CrMn4SiB2 in I4/mcm, no. 140
functional: r2SCAN
mean atomic volume: 10.3 Å^3/atom

(NH4)2K10LiZn6RhF28 in P1
functional: r2SCAN+rVV10
mean atomic volume: 12.3 Å^3/atom

BaSr2As in R-3m, no. 166
functional: r2SCAN+rVV10, from the Fermi surface
mean intraband plasma frequency: 1.13 eV

LuMoO4 in C2/c, no. 15
functional: r2SCAN+U
incompressibility: 175 GPa

KNaTaWO6 in R3m
functional: r2SCAN
bulk resistivity at room temperature: 22.9 μΩ-cm

olivine-type Ca2GeO4
functional: DD-RSH-CAM with spin-orbit coupling
computed energy by which the lowest direct gap exceeds the band gap with the DD-RSH-CAM functional: 0.05 eV

Cu2ZnSiTe4 in I-42m, no. 121
functional: HSE06+D3
remark: without LO-TO splitting
top zone-centre optical mode: 384 1/cm

NaBi2 in Cmmm
functional: r2SCAN+rVV10
shear modulus of elasticity: 12 GPa
elastic modulus: 32 GPa

Fe2GeS4 in I-4, no. 82
functional: r2SCAN
incompressibility: 46 GPa

Ca2V2O7 in Ima2, no. 46
functional: r2SCAN
ε_∞ (r2SCAN): 5.31

CaB2O4 in C2/c, temperature: 300
functional: HSE06
HSE06 lattice thermal conductivity κ_lat in the c direction at 300 K from the phonon Boltzmann equation: 2.53 W/mK

(211)-oriented PtBeGe surface in F-43m, no. 216
functional: r2SCAN
surface energy σ: 1.06 J m-2

AlN in F-43m, no. 216
functional: r2SCAN
ε_inf: 4.26
frequency of the softest optical mode at the Brillouin-zone center: 664 1/cm
highest optical phonon frequency for q → 0 including the nonanalytic term: 911 1/cm
mean polar phonon frequency: 664 1/cm
experiment: electronic permittivity 4.2 (zinc blende)

Ba3Sr2In2Se6 in R-3m, no. 166
functional: HSEsol
computed E_g (direct): 1.69 eV
mass density: 5.18 g cm⁻³
energy relative to the most stable decomposition products: 48 meV atom⁻¹

Hg2TeF5 in Cm, wavelength: 633, thickness: 10
functional: r2SCAN
CIE a*: -1
CIELAB yellow-blue coordinate b*: 31
chroma C*: 31
flat-surface solar absorptance: 59 %
luminous transmittance in daylight (10 nm film): 96 %
width of the photon-energy interval showing hyperbolic behaviour: 1.76 eV

(10-11)-oriented AlSiCN surface in P3m1, no. 156
functional: r2SCAN
remark: may be polar
surface energy σ: 3.26 J m-2